Calculated properties

r2SCAN+rVV10 gives substitutional vanadium on the silicon site in Lu2Si2O7 [C2/m, No. 12] (1/6 substitution) a total spin moment m_s of the cell of 1 μB and a maximum local spin moment of 0.775 μB.
r2SCAN gives a neutral O interstitial in Fr2AgSbCl6 [Fm-3m] (30-atom cell) a total spin moment m_s of the cell of 2 μB.
PBEsol predicts that neutral interstitial hydrogen in antarcticite (CaH12O6Cl2) (42 atoms/cell) (remark: doubtful: the cell's symmetry or starting geometry may have kept it from a lower structure) has a total spin moment m_s of the cell of 0.331 μB and a maximum local spin moment of 0.007 μB.
r2SCAN+D4 gives neutral interstitial chlorine in Cd3AsCl2Br [Pm, No. 6] (28 atoms/cell) a total spin moment m_s of the cell of 1 μB and a maximum local spin moment of 0.257 μB.
WC predicts that substitutional yttrium on the barium site in BaSrSi [Pnma, No. 62] (1/8 substitution) (remark: doubtful: the moment doesn't fit the electron count, so bands are partly filled on this k-mesh) has a total spin moment m_s of the cell of 0.629 μB and a maximum local spin moment of 0.068 μB.
SOGGA predicts that substitutional yttrium on the tantalum site in Ba2LaTaO6 [R-3, No. 148] (1/4 substitution) has a total spin moment m_s of the cell of 1.998 μB and a maximum local spin moment of 0.202 μB.
WC predicts that a neutral indium vacancy defect in Li2InGaSe4 [I-4, No. 82] (40 atoms/cell) has a total spin moment m_s of the cell of 1 μB and a maximum local spin moment of 0.185 μB.
LDA (VWN) predicts that substitutional chromium on the magnesium site in MgMoN2 [P63/mmc, No. 194] (1/8 substitution) has a total spin moment m_s of the cell of 4 μB and a maximum local spin moment of 2.957 μB.
LDA predicts that substitutional molybdenum on the titanium site in ilmenite NiTiO3 [R-3, No. 148] (25% Mo doping) (remark: not the ground state; doubtful) has a total spin moment m_s of the cell of 6 μB and a maximum local spin moment of 1.427 μB.
BEEF-vdW predicts that a neutral lutetium vacancy defect in LuScZrO5 [Cmc21, No. 36] (32 atoms/cell) has a total spin moment m_s of the cell of 3 μB and a maximum local spin moment of 0.596 μB.
r2SCAN gives substitutional arsenic on the oxygen site (next to 2 Zr) in K2NiF4-type Ba2ZrO4 (1/20 substitution) a total spin moment m_s of the cell of 1 μB and a maximum local spin moment of 0.457 μB.
r2SCAN+rVV10 gives substitutional manganese on the scandium site in Ra2ScCuO4 [P4/mmm, No. 123] (1/4 substitution) a total spin moment m_s of the cell of 4 μB and a maximum local spin moment of 3.440 μB.
PBEsol predicts that substitutional cobalt on the palladium site (site 5 of 5) in MnPd12Au3 [P4/mmm, No. 123] (1/24 substitution) (remark: doubtful) has a total spin moment m_s of the cell of 13.06 μB.
vdW-DF-cx predicts that substitutional gold on the silicon site in FeSi-type CoSi (1/16 substitution) (remark: doubtful) has a total spin moment m_s of the cell of 0.933 μB.
PBEsol+U predicts that a neutral Ge-on-S antisite (next to 1 Cr, 1 Cu and 2 Ge) in CuCrGeS4 [C2/m] (28-atom cell) (remark: doubtful: the moment doesn't fit the electron count, so bands are partly filled on this k-mesh) has a total spin moment m_s of the cell of 1.199 μB and a maximum local spin moment of 3.391 μB.
LDA predicts that a neutral interstitial neon atom in BaOsTeO6 [P312, No. 149] (27 atoms/cell) has a total spin moment m_s of the cell of 6 μB and a maximum local spin moment of 1.369 μB.